antipolar orthorhombic (Pbca) Hf0.5Zr0.5O2 with Cr on 18.8% of the cation sites and compensating vacancies on 4.69% of the O sites (stress-free, one quasi-random Hf13Zr13Cr6O61 cell) was studied in r²SCAN+rVV10, where its mean Bader charge on Cr atoms equals 1.86 e, its mean Bader charge on Hf atoms equals 2.72 e, its mean Bader charge on Zr atoms equals 2.68 e and its mean Bader charge on O atoms equals -1.33 e.